First-principles data

[transition-state theory on optB88-vdW//r2SCAN+rVV10 (no better than guessing on published processes)] bare Ru(0001) vs. a-HfO2 (6.7 OH/nm²), initial uptake of (1-ethyl-1,4-cyclohexadiene)(ethylbenzene)ruthenium with no inhibitor, at 10 Pa precursor (remark: r2SCAN+rVV10 missed its lab check on sticking probabilities; first steps on ideal surfaces, not a film's selectivity; one patch of a glass that a learned potential made; the limits are for a further step that takes 1 s or no time; this approach missed its lab check on selectivity; uptake on HfO2 may be too low; uptake on Ru(0001) may be too high): lower limit of log10 of the uptake rate on Ru(0001) over that on HfO2 (150 °C) = 0.0, lower limit of log10 of the uptake rate on Ru(0001) over that on HfO2 (250 °C) = 6.0, lower limit of log10 of the uptake rate on Ru(0001) over that on HfO2 (350 °C) = 6.1, upper limit of log10 of the uptake rate on Ru(0001) over that on HfO2 (150 °C) = 9.1, upper limit of log10 of the uptake rate on Ru(0001) over that on HfO2 (250 °C) = 11.2, upper limit of log10 of the uptake rate on Ru(0001) over that on HfO2 (350 °C) = 12.7